Calculated properties

Q: What does PBEsol give for orthorhombic ordered Ta1.5Nb1.5Ga [Pmm2] (under uniaxial strain of -3% in the [100] direction)?
A: The lattice constant a is 4.916 Å, the lattice constant b is 5.221 Å, the lattice constant c is 5.176 Å, the density is 12.01 g/cm³, the mean distance to the nearest neighbour is 2.579 Å and the shortest distance from Nb to its first shell of neighbours is 2.440 Å.

Q: What does PBE+U give for orthorhombic Gd3Ni6Si4P2 [Immm]?
A: The lattice constant a is 3.955 Å, the lattice constant b is 9.534 Å and the lattice constant c is 11.88 Å.

Q: What does PBEsol give for tetragonal MnFeNi6 [P4/mmm] (ε_biax = +1% in the (001) plane)?
A: The lattice constant a is 3.535 Å, the lattice constant c is 6.929 Å, the density is 8.877 g/cm³, the mean distance to the nearest neighbour is 2.465 Å, the shortest distance from Mn to its first shell of neighbours is 2.495 Å and the longest distance from Mn to its first shell of neighbours is 2.500 Å.

Q: What does r²SCAN give for β-silicon nitride?
A: The lattice constant a is 7.604 Å, the lattice constant c is 2.905 Å, the density is 3.202 g/cm³, the mean distance to the nearest neighbour is 1.731 Å, the shortest distance from Si to its first shell of neighbours is 1.729 Å and the longest distance from Si to its first shell of neighbours is 1.736 Å.
In experiments on it, a = 7.595 Å (β) and the density is 3.1 g/cm³ (β, ceramic, hot-pressed).

Task: estimate the PBE result for orthorhombic ordered Ba0.5Sr0.5Al4 [Cmmm] (under uniaxial strain of +0.8% in the [100] direction).
Answer: lattice constant a 6.438 Å, lattice constant b 11.27 Å, lattice constant c 6.376 Å, density 3.164 g/cm³, mean distance to the nearest neighbour 2.837 Å and shortest distance from Sr to its first shell of neighbours 3.454 Å

Q: What does PBEsol give for LuYAl2O6 [Fm-3m]?
A: The lattice constant a is 7.315 Å, the density is 7.021 g/cm³ and the mean distance to the nearest neighbour is 1.980 Å.

Q: What does PBE give for hexagonal tantalum phosphide [P6_3/mmc] (P = 5 GPa)?
A: The lattice constant a is 3.262 Å, the lattice constant c is 6.709 Å, the density is 11.38 g/cm³, the mean distance to the nearest neighbour is 2.522 Å, the shortest distance from P to its first shell of neighbours is 2.522 Å and the longest distance from P to its first shell of neighbours is 2.522 Å.
Measurements on TaP (I41md) at ambient pressure find a density of 11.1 g/cm³.

Task: estimate the PBE result for monoclinic FeZnSSe [Cm] (ε_biax = +0.8% in the (001) plane).
Answer: lattice constant a 6.763 Å, lattice constant b 3.958 Å, lattice constant c 6.706 Å, density 4.541 g/cm³, mean distance to the nearest neighbour 2.361 Å and shortest distance from S to its first shell of neighbours 2.315 Å

Q: What does PBE give for monoclinic Sr3CdFe2O6 [C2/m]?
A: The lattice constant a is 9.023 Å, the lattice constant b is 5.791 Å, the lattice constant c is 6.762 Å, the density is 5.549 g/cm³, the mean distance to the nearest neighbour is 2.135 Å and the β of the conventional cell is 99.10 °.

Task: estimate the PBE result for tetragonal Co2NiSi6 [I4/mmm].
Answer: lattice constant a 3.799 Å, lattice constant c 16.14 Å, density 4.921 g/cm³, mean distance to the nearest neighbour 2.314 Å, shortest distance from Ni to its first shell of neighbours 2.346 Å and longest distance from Ni to its first shell of neighbours 2.346 Å

Task: estimate the PBE result for β-GaAlO3 [C2/m] (under uniaxial strain of -1.5% in the [010] direction).
Answer: lattice constant a 12.38 Å, lattice constant b 2.981 Å, lattice constant c 5.763 Å, density 4.643 g/cm³, mean distance to the nearest neighbour 1.816 Å and shortest distance from Ga to its first shell of neighbours 1.946 Å

Q: What does PBEsol give for orthorhombic SnSi2O6 [C222]?
A: The lattice constant a is 5.240 Å, the lattice constant b is 9.543 Å, the lattice constant c is 5.884 Å, the density is 3.057 g/cm³, the mean distance to the nearest neighbour is 1.661 Å and the shortest distance from O to its first shell of neighbours is 1.624 Å.